PET-OMat-S (machine-learned potential) run on chromium hydride (CrH2) (Fm-3m, no. 225), Zr incorporated on the Cr sublattice, 1 in every 8 substituted (remark: not the ground state) finished: ΔE_sub = -1.58 eV
DFT (PBEsol) run on Hg2AsI (R3m, no. 160), (11-20) facet, t_film = 6.8 Å finished: average nearest-neighbor distance = 2.585 Å, film thickness t from the outermost nuclear positions = 5.069 Å, shortest interatomic distance d_min = 2.497 Å